1. triclinic ordered Hf0.5Zr0.5O2 (space group P-1, no. 2), arsenic atom occupying an oxygen lattice site, ordered alloy, Wyckoff position 2i with 1 Hf, 2 Zr and 1 O neighbors at an average distance of 2.20 Å: r2SCAN distance from the As atom to its nearest neighbour, O (charge +5) 1.78 Å, displacement of the As atom from the lattice site (charge +5) 1.90 Å, distance from the As atom to its nearest neighbour, O (charge +3) 1.83 Å, displacement of the As atom from the lattice site (charge +3) 1.33 Å, distance from the As atom to its nearest neighbour, O (charge +1) 2.00 Å, displacement of the As atom from the lattice site (charge +1) 1.35 Å
2. tetragonal PbTiO3 (space group P4mm), As on Pb's site: r2SCAN distance from the As atom to its nearest neighbour, O (charge +1) 1.94 Å, displacement of the As atom from the lattice site (charge +1) 0.65 Å, distance from the As atom to its nearest neighbour, O (charge 0) 1.94 Å, displacement of the As atom from the lattice site (charge 0) 0.65 Å
3. anatase (titanium dioxide), interstitial arsenic: HSE06 (remark: this charge state isn't settled) distance from the As atom to its nearest neighbour, O (charge +5) 1.71 Å, distance from the As atom to its nearest neighbour, O (charge +3) 1.79 Å
4. B4 zinc oxide, arsenic atom occupying a zinc lattice site: r2SCAN distance from the As atom to its nearest neighbour, O (charge +3) 1.72 Å, displacement of the As atom from the lattice site (charge +3) 0.01 Å, distance from the As atom to its nearest neighbour, O (charge +1) 1.85 Å, displacement of the As atom from the lattice site (charge +1) 0.13 Å
5. cassiterite (tin dioxide), arsenic atom occupying an oxygen lattice site: HSE06 distance from the As atom to its nearest neighbour, O (charge +5) 1.77 Å, displacement of the As atom from the lattice site (charge +5) 1.56 Å, distance from the As atom to its nearest neighbour, O (charge +3) 1.82 Å, displacement of the As atom from the lattice site (charge +3) 1.29 Å, distance from the As atom to its nearest neighbour, O (charge +1) 1.88 Å, displacement of the As atom from the lattice site (charge +1) 0.87 Å
6. HfO2 (space group P42/nmc), As on O's site: HSE06 distance from the As atom to its nearest neighbour, O (charge +7) 1.76 Å, displacement of the As atom from the lattice site (charge +7) 1.66 Å, distance from the As atom to its nearest neighbour, O (charge +5) 1.76 Å, displacement of the As atom from the lattice site (charge +5) 1.58 Å, distance from the As atom to its nearest neighbour, O (charge +1) 1.91 Å, displacement of the As atom from the lattice site (charge +1) 0.47 Å
7. α-TeO2 (space group P41212), interstitial As: r2SCAN (remark: this charge state isn't settled) distance from the As atom to its nearest neighbour, O (charge +5) 1.70 Å, distance from the As atom to its nearest neighbour, O (charge +3) 1.79 Å, distance from the As atom to its nearest neighbour, O (charge +1) 1.75 Å, distance from the As atom to its nearest neighbour, O (charge -1) 1.76 Å
8. rhombohedral ordered PbZr0.5Ti0.5O3 (space group R3m, no. 160), arsenic atom occupying a lead lattice site, at the 3a Wyckoff position with 9 O nearest neighbours, average distance 2.77 Å: r2SCAN distance from the As atom to its nearest neighbour, O (charge +3) 1.76 Å, displacement of the As atom from the lattice site (charge +3) 1.91 Å, distance from the As atom to its nearest neighbour, O (charge +1) 1.81 Å, displacement of the As atom from the lattice site (charge +1) 0.66 Å